DFT results

DFT-r2SCAN gives WSi (tungsten silicide) (P4/nmm) a phonon energy below which half of the resistivity at 77 K lies of 19 meV.
DFT-r2SCAN gives the Ta-Nb-Sn compound TaNb2Sn (P42/mmc) a phonon energy below which half of the resistivity at 77 K lies of 10 meV.